Simulation summary

1. CH₃NH₂* → CH₂NH₂* + H* on the Al-terminated D0₂₃ ZrAl₃(110) surface: optB88-vdW//rev-vdW-DF2 (remark: not checked against measurements) reaction energy (each species adsorbed separately) -0.13 eV